one Ne atom on free-standing monolayer h-BN with a 16-atom hole (four rings, fused as in pyrene) whose 10 rim atoms each carry one H (relaxed defect asymmetric between its two sides, one designated the upper) was studied in HSE06-D3(BJ) on r2SCAN+rVV10 geometries (remark: r2SCAN+rVV10 missed its lab check on the few such cases measured), where its adsorption energy (in its physisorption well on the way in from above, negative if bound) equals -0.044 eV. Within BEEF-vdW on rescaled rev-vdW-DF2 geometries, Cl(ads) on the Cu (100) facet (1.7 × 10¹⁴ Cl atoms/cm², lowest-energy position) (remark: the same calculation in rev-vdW-DF2 missed its lab check on pure metals) is found to have an adsorption energy (Cl taken from gaseous HCl minus ½ H2, negative if exothermic) of -1.08 eV. atomic nitrogen adsorbed on the Si–Ti-terminated (0001) surface of Ti$_5$Si$_3$ (2.1 × 10¹⁴ N atoms/cm², lowest-energy position) was studied in RPBE on rescaled rev-vdW-DF2 geometries (remark: the same calculation in rev-vdW-DF2 missed its lab check on pure metals), where its adsorption energy (N taken from gaseous NH3 minus 3/2 H2, negative if exothermic) equals -1.27 eV. one He atom on free-standing graphene with a divacancy whose 4 rim atoms each carry one H was studied in rev-vdW-DF2 on r2SCAN+rVV10 geometries (remark: r2SCAN+rVV10 missed its lab check on the few such cases measured), where its adsorption energy (in its physisorption well, negative if bound) equals -0.026 eV. one CO2 molecule on free-standing monolayer h-BN with a triangular 16-atom hole (ten B and six N) whose 12 rim atoms are replaced by O (relaxed defect asymmetric between its two sides, one designated the upper) was studied in RPBE-D3(0) on r2SCAN+rVV10 geometries (remark: r2SCAN+rVV10 missed its lab check on the few such cases measured), where its adsorption energy (in its physisorption well on the way in from above, negative if bound) equals -0.222 eV. The reaction P2(g) → P2* (adsorption of a growth species) on (2×2) reconstruction of clean InP(111)A (A = 1.80 nm² per surface cell) was studied in r2SCAN+rVV10 (remark: not checked against measurements), where its adsorption energy (negative if bound) equals -1.10 eV. atomic O on the Si-terminated hexagonal MoSi2(10-11) surface (1.4 × 10¹⁴ O atoms/cm², lowest-energy position) was studied in rev-vdW-DF2 (remark: this method missed its lab check on pure metals), where its adsorption energy (O taken from gaseous H2O minus H2, negative if exothermic) equals -1.06 eV. atomic O on the Rh(100) surface (1.7 O atoms/nm², most stable site) was studied in RPBE on rescaled rev-vdW-DF2 geometries (remark: the same calculation in rev-vdW-DF2 missed its lab check on pure metals), where its adsorption energy (O taken from gaseous H2O minus H2, negative if exothermic) equals 0.65 eV.